Simulation summary

cubic PuZn2 [Fd-3m]
functional: DFT (LDA)
net magnetic moment μ: 1.75 μB per atom

wolframite-type nickel molybdate, at 10 GPa
functional: mTASK
net magnetic moment μ: 0.33 μB per atom

cubic NiRhPdGa [F-43m]
functional: revTPSS
net magnetic moment μ: 0.24 μB per atom

hexagonal cesium vanadium trichloride [P63/mmc]
functional: r2SCAN+rVV10
remark: doubtful: the run may have ended in a false, metastable or unconverged electronic or spin state
net magnetic moment μ: 0.45 μB per atom

rhombohedral SrCoCuZn [R3m]
functional: DFT-PBEsol
net magnetic moment μ: 0.09 μB per atom

tetragonal PuRh2Si2 [I4/mmm]
functional: hybrid DFT (HSE06)
remark: not the ground state; doubtful: the cells may be in different spin or electronic states, so their differences needn't come from the stated change
net magnetic moment μ: 1.06 μB per atom

trigonal Hf2Mn4Al3 [P-3m1]
functional: PBEsol+SOC
net magnetic moment μ: 0.33 μB per atom

rhombohedral Hf2VS6 [R-3], -3% biaxial strain in the (0001) plane
functional: r2SCAN+D3(BJ)
net magnetic moment μ: 0.11 μB per atom

tetragonal Fe14CoNi [I4/mmm], -1% biaxial strain in the (001) plane
functional: DFT (r2SCAN)
net magnetic moment μ: 2.43 μB per atom

PuAl2 [Fd-3m]
functional: HISS
remark: not the ground state
net magnetic moment μ: 1.94 μB per atom

tetragonal SrNiMnGe2 [I-4m2]
functional: GAM
net magnetic moment μ: 0.71 μB per atom

trigonal TaTi2O6 [P-31c]
functional: DFT (r2SCAN)
net magnetic moment μ: 0.11 μB per atom